Computed values

[r²SCAN+U+rVV10 shifted to the HSE06 gap] Mn2FeI6 (space group C2/m, #12): n at 589 nm along the indicatrix axis 10° from the crystallographic c axis = 2.24, nb(589 nm) = 2.30, principal refractive index at 589 nm (axis close to the bc-plane normal) = 2.35
[r²SCAN+U+rVV10 shifted to the HSE06 gap] WSCl4 (space group P-1): n at 589 nm along the indicatrix axis 32° from the crystallographic c axis = 2.36, refractive index n at 56° from [100] (λ = 589 nm) = 2.46, refractive index for 589 nm light polarised at an angle of 25° to the b-axis = 2.64
[r²SCAN+rVV10 shifted to the HSE06 gap] C6H4N2O5 (space group P212121, #19): index of refraction for a-polarized light (589 nm) = 2.28, nb(589 nm) = 1.82, refractive index along the c axis at 589 nm = 1.96
[r²SCAN shifted to the HSE06 gap] MgTi2O2(PO4)2 (space group Fdd2): index of refraction for a-polarized light (589 nm) = 1.96, nb(589 nm) = 1.82, refractive index along the c axis at 589 nm = 1.94